DFT results

We ran DFT-PBEsol on Sc2InGaO6 [P-3m1] (+3% uniaxial strain along [11-20], other dimensions held) and found that its mean electron effective mass is 0.26 m_e.
When a 2D sheet of GaTe (ε$_{biax}$ = -0.75% in plane) is calculated with WC, the mean electron effective mass is 0.28 m_e.
We ran PBE+D3(BJ) on Ga3AlP4 [Pmm2] (-3% uniaxial strain along [001], other dimensions held) and found that its mean electron effective mass is 0.31 m_e.
We ran GLLB-SC on CdMg$_3$S$_3$Te [P3m1, No. 156] ((0001) biaxial strain, ε = -1%) and found that its mean electron effective mass is 0.28 m_e.
When Ca$_2$Mg$_4$PBi$_3$ [P3m1, No. 156] is calculated with DFT-r2SCAN, the mean electron effective mass is 0.47 m_e.
When a 2D sheet of ordered W$_{0.5}$Mo$_{0.5}$Se$_2$ (uniaxial strain of +1.5% parallel to the shortest primitive vector) is calculated with DFT-PBEsol, the mean electron effective mass is 0.44 m_e.
We ran RPBE on Sb$_2$Si$_2$O$_7$ [Fd$\bar{3}$m, No. 227] and found that its mean electron effective mass is 0.39 m_e.
We ran DFT-PBEsol on a 2D sheet of BiSbTe$_3$ (ε$_{biax}$ = -1% in plane) and found that its mean electron effective mass is 0.09 m_e.
We ran DFT (LDA) on Al$_6$PAs$_5$ [Pm, No. 6] (biaxially strained by -4.5% in the (001) plane, cell otherwise fixed) and found that its mean electron effective mass is 0.29 m_e.
When CdZnSi$_2$O$_6$ [R3, No. 146] ((0001) biaxial strain, ε = +4.5%) is calculated with PBE+D3(BJ), the mean electron effective mass is 0.27 m_e.
When Li2TaNbO6 [R-3] is calculated with DFT (LDA), the mean electron effective mass is 0.59 m_e.
When KLiS2 [P63/mmc] is calculated with DFT (LDA), the mean electron effective mass is 0.68 m_e.
When LiBaLuTeO$_6$ [F$\bar{4}$3m, No. 216] is calculated with DFT-PBE, the mean electron effective mass is 0.36 m_e.
When Ge$_2$SiN$_4$ [Cc, No. 9] is calculated with DFT-PBE, the mean electron effective mass is 0.29 m_e.
When a 2D sheet of SnSb$_2$Te$_4$ is calculated with DFT-PBEsol, the mean electron effective mass is 0.10 m_e.
When Ge$_4$N$_4$SO [Cm, No. 8] is calculated with SCAN, the mean electron effective mass is 0.28 m_e.
When orthorhombic SnSe [Pnma, No. 62] ((100) biaxial strain, ε = +1.2%) is calculated with DFT-PBEsol, the mean electron effective mass is 0.16 m_e.
We ran DFT-PBEsol on Sc$_2$FeBiO$_6$ [R3, No. 146] (remark: doubtful) and found that its mean electron effective mass is 3.76 m_e.
When NaLaHf$_2$O$_6$ [P4/mmm, No. 123] is calculated with DFT-r2SCAN (remark: doubtful: differences from other cells or methods may come from unequal k-meshes, smearings or other settings), the mean electron effective mass is 0.83 m_e.
When ordered LiCl$_{0.75}$Br$_{0.25}$ [C2/m, No. 12] is calculated with PBEsol+D3(BJ), the mean electron effective mass is 0.44 m_e.
We ran DFT-PBE on Ba2ZrTiO6 [P4/mmm] and found that its mean electron effective mass is 0.64 m_e.
When GeHf$_2$O$_6$ [C2, No. 5] is calculated with mBJ, the mean electron effective mass is 1.30 m_e.
We ran DFT-PBE on NaLaTi$_2$O$_6$ [Amm2, No. 38] and found that its mean electron effective mass is 0.88 m_e.
We ran DFT-PBEsol on InGa$_2$P$_3$ [C222$_1$, No. 20] and found that its mean electron effective mass is 0.10 m_e.